Simulation summary

[DFT-r2SCAN] BaAu5Sn2 (space group Immm): unscreened plasma energy of the conduction electrons = 4.64 eV, lowest bare plasma energy over all polarisations = 4.21 eV, energy of the lowest-lying plasmon = 11.26 eV, plasmonic quality factor −ε_1/ε_2 at 633 nm = 0.24, solar absorptivity of the opaque material = 38 %, light transmittance τ_v of a 10 nm layer = 24 %
[DFT-r2SCAN] tetragonal YIrAs (space group No. 109): unscreened plasma energy of the conduction electrons = 3.37 eV, lowest bare plasma energy over all polarisations = 2.26 eV, energy of the lowest-lying plasmon = 15.20 eV, solar absorptivity of the opaque material = 50 %, light transmittance τ_v of a 10 nm layer = 28 %, hyperbolic window width = 0.00 eV
[r²SCAN+rVV10] trigonal La₄Pt₂I₃ (space group No. 164): unscreened plasma energy of the conduction electrons = 1.98 eV, lowest bare plasma energy over all polarisations = 0.44 eV, energy of the lowest-lying plasmon = 10.33 eV, solar absorptivity of the opaque material = 64 %, light transmittance τ_v of a 10 nm layer = 62 %, hyperbolic window width = 0.00 eV
[DFT-r2SCAN] trigonal Ag₂GaAl₂ (space group No. 164): unscreened plasma energy of the conduction electrons = 7.13 eV, lowest bare plasma energy over all polarisations = 5.79 eV, energy of the lowest-lying plasmon = 12.21 eV, plasmonic quality factor −ε_1/ε_2 at 633 nm = 1.5, solar absorptivity of the opaque material = 14 %, light transmittance τ_v of a 10 nm layer = 13 %